Computed values

According to HISS, O vacancy with 2 added H atoms near the amorphous Al<sub>2</sub>O<sub>3</sub>/amorphous InGa<sub>3</sub>Zn<sub>2</sub>O<sub>8</sub> interface (0.3 Å from interface 1 on the amorphous InGa<sub>3</sub>Zn<sub>2</sub>O<sub>8</sub> side) (remark: one site in one model; includes a wider rearrangement of the stack; a lower structure may be missing; the passivant doesn't stay bonded at the defect; a nearby site is lower; a lower state of another sort isn't counted; an unsure charge correction; its depth differs with its charge; not checked against measurements) has a total binding energy with respect to 2 isolated H atoms (positive = stable), Fermi level at the a-InGa<sub>3</sub>Zn<sub>2</sub>O<sub>8</sub> valence band edge of 10.14 eV and an E<sub>b</sub> relative to 2 free H atoms (positive if bound), E<sub>F</sub> at midgap of a-InGa<sub>3</sub>Zn<sub>2</sub>O<sub>8</sub> of 6.33 eV.
At the B3LYP-D4/C-PCM with no outer waters level, aqueous-phase [MoF<sub>2</sub>(OH)(H<sub>2</sub>O)<sub>3</sub>] (octahedrally coordinated, quartet spin state) shows an oxygen–hydrogen bond length for the most positive hydrogen of 0.972 Å, a zero-point energy of 234.1 kJ mol⁻¹ and a CN_Mo of 6.
According to ωB97M-V//r²SCAN+rVV10, the reaction [C2H3O2]* + Ru(EtCp)2 → EtCp* + [C2H3O2]Ru(EtCp)* (Ru(EtCp)2 = bis(ethylcyclopentadienyl)ruthenium) at a full inhibitor layer of acetic acid (bound by AcOH + OH* → C2H3O2* + H2O; 5.4 per nm²) on amorphous Al<sub>2</sub>O<sub>3</sub> with 7.2 OH/nm² (1.11 nm² supercell) (remark: not checked against measurements; from a constrained structure, not a true saddle; one patch of a glass that a learned potential made; the reference layer relaxed to a lower form; the slab has a lower form) has a transition-state energy relative to the separated reactants of 4.36 eV.
According to ωB97M-V without VV10//ωB97X-D3(BJ), gaseous InF(NH2) (name: amidofluoroindium) has an electric dipole moment of 3.46 D.
At the r²SCAN+rVV10 level, lone vanadium atom on a free-standing one-layer 1H-WS<sub>2</sub> membrane with a top-side S vacancy dimer (transition-state structure for through-plane migration across the sheet) shows an out-of-plane position relative to the sheet center plane of 0.07 Å, a q<sub>Bader</sub>(V) of 1.01 e, a Hirshfeld spin moment of V of 0.26 μB, a total magnetic moment of 1 μB, a shortest V–S interatomic distance of 2.31 Å and a shortest V–W interatomic distance of 2.35 Å.
At the transition-state theory on r²SCAN+rVV10 level, the reaction Si-O + HF → Si-F + H-O of one molecule with one Si-O bond in organosilicate glass (SiCOH) with two methyl groups to three Si (modelled as Si27C18O45H54) (at one 1.63 Å bond picked as typical, with the attacked Si bonded to 3 O and 1 C, and the leaving O to 2 Si at an angle of 148° to the bond) (remark: not checked against measurements; the glass is a bond-switching model; may be several orders of magnitude too high; the highest of 2 saddles; no tunnelling or back reaction) shows a base-10 logarithm of the unimolecular rate constant in s⁻¹ for reaction of the pre-reactive complex at 25 °C of 2.3 and a base-10 logarithm of the per-bond reaction rate in s⁻¹ under equilibrium with the gas phase (p = 1 bar, T = 25 °C) of -9.7.
At the LAK on r²SCAN geometries level, a Zn atom (bonded to 4 O at 1.89 to 2.04 Å) (the higher in coupling of 2 such) in amorphous In-Zn oxide (In:Zn = 1:3) (defect-free, quenched sample 3) (remark: such values missed their lab check; a learned potential made the glass) shows a QCC C_Q for Zn-67 of -19.1 MHz.
At the r²SCAN level, an O atom (bonded to 2 Ga and 1 Zn; 3.98 Å from the defect) at an O vacancy holding two H (charge +2; as one H on metal and a hydroxyl; the missing O was bonded to 2 In, 1 Ga and 1 Zn; nearest metals Ga at 1.7 Å, Zn at 2.2 Å, In at 2.3 Å, In at 2.3 Å and In at 3.7 Å) in non-crystalline InGaZnO<sub>4</sub> formed by cooling at 270 kelvin per picosecond (remark: not checked against measurements; a learned potential made the glass; without the cell's charged background, about 0.2 eV higher per unit of positive charge; with the core hole its sign may differ) shows an initial-state contribution to the O 1s binding energy shift from the average over O atoms in the defect-free film of 0.34 eV and an O 1s binding energy shift in the initial-state approximation, relative to the same atom without the defect of 0.14 eV.